Crystal	Symmetry	measured	Method	Remark	E_form [eV atom⁻¹]
Al2SrGe2O8	No. 147	-	GGA-PBEsol	-	-2.49
Sc2YS3	No. 164	-	r²SCAN+SOC	-	-2.19
Al3PtNb2	No. 194	-	HSE06 hybrid DFT	-	-0.81
In2BaSe2Te2	No. 66	-	r2SCAN meta-GGA	-	-1.10
AuWHf2	No. 123	-	HSE06 hybrid DFT	-	-0.23
Ga3Zn2Ca	No. 191	-	r²SCAN+SOC	-	-0.23
TaIn2KSe4	No. 121	-	DFT-LDA	-	-0.70
ordered Ta0.5Nb0.5Bi	No. 25	-	HSE06 hybrid DFT	-	0.33
V3C2	No. 167	-	MACE-MPA-0 (machine-learned potential)	-	-0.56
Ga2Mg	No. 155	Ga2Mg (phase not stated): formation enthalpy = -34.2 kJ/mol, or -0.11815 eV/atom (referred to solid Mg and solid Ga)	GGA-PBEsol	-	-0.08
SnNb3S8	No. 164	-	MACE-MPA-0 (machine-learned potential)	doubtful: it includes the strain energy of another functional's geometry	-0.75
AlGeO3	No. 162	-	MS-PBEl	-	-2.25